Calculated properties

1. La1 N2 Pa1 Se1 in Amm2: r2SCAN+rVV10 formation energy -2.11 eV per atom
2. Al1 Cu1 Mg1 Se3 in Cm: HSE volume 23.4 Å³ per atom
3. Br6 Gd1 Sb1 in R3: r2SCAN+rVV10, calibrated isomer shift of ¹²¹Sb -9.74 mm/s
4. Y6Th9P16 in R-3m: r²SCAN theoretical band gap 0.00 eV
5. N1 S1 Ta1 in R3̄m: r2SCAN+rVV10 density 8.12 g/cm³, cohesive energy 6.63 eV/atom
6. Er5Sc11O24 in P-1: GGA-PBEsol (remark: without LO-TO splitting) highest zone-center phonon 647 cm⁻¹
7. B1 N1 Zn8 in P3m1: r²SCAN ratio of the second-greatest to the greatest of the three principal plasma energies 1
8. Co3 N1 Zn1 in Pm3̄m: r²SCAN volume 10.3 Å³ per atom
9. Ir1 Sn1 in P6̄2m: r²SCAN resistivity at 300 K of a square wire 8 nm wide in r2SCAN 4.0 μΩ cm
10. Ge5Te4Br2 in Cm: optB86b-vdW density 5.41 g/cm³, energy above competing phases 31 meV/atom
11. Lu1 Ru2 Sc1 in Fm3̄m: GGA-PBEsol logarithmic mean energy of the phonons that couple 15.6 meV, London penetration depth without defects 36 nm, coherence length without defects 1792 nm, product of λ and the phonons' mean square energy 126 meV²
12. Na7Te2F3 in P4/mmm: r²SCAN shear modulus 22 GPa, Young's modulus 55 GPa
13. Li2La2AsI5 in Cmmm: r2SCAN+rVV10 (remark: or more) electron mass in the heaviest direction 50 mₑ
14. In3 Mg3 N2 in P3̄m1: r²SCAN volume 17.7 Å³ per atom
15. Bi1 Nb1 O6 Ra2 in R3̄: r²SCAN formation energy -2.64 eV per atom
16. Hg1 Na1 O4 P1 in Cmcm: r²SCAN density 5.95 g/cm³, cohesive energy 4.22 eV/atom
17. BaHgCl2F in I4/mmm: r2SCAN+rVV10 formation energy -2.47 eV per atom
18. diopside (CaMgSi₂O₆): r²SCAN magnetic moment 0.00 μB per atom
19. Hg1 In5 Pt6 in P6̄m2: r2SCAN+rVV10 magnetic moment 0.00 μB per atom
20. Hf1 K2 Lu2 O6 in C2/m: r2SCAN, of the electrons alone, at long wavelengths birefringence 0.239, refractive index 1.808
21. Y(OH)2Br in P21/m: HSE theoretical least direct gap 5.15 eV
22. Au1 Cl1 in I4₁/amd: r²SCAN density-of-states mass of the electrons 0.24 mₑ, electron mass in the lightest direction 0.23 mₑ, electron mass in the heaviest direction 0.27 mₑ, electrons' distance to the next band at their edge 0.13 eV, density-of-states mass of the holes 0.91 mₑ, hole mass in the lightest direction 0.25 mₑ
23. O1 Ti2 in Pnnm: r²SCAN theoretical band gap 0.00 eV
24. K1 O3 Ta1 in Pm3̄m: r2SCAN+rVV10 theoretical band gap 2.63 eV; vs experimental value: band gap 3.5 eV (n-type)